Computed values

1. ordered Hf$_{1.5}$Ti$_{0.5}$CS (P$\bar{6}$m2): PET-MAD-S 1.6 (machine-learned potential) formation energy -1.50 eV/atom
2. Ba2Ga2O5 (Imma): MACE-MPA-0 (machine-learned potential) formation energy -2.35 eV/atom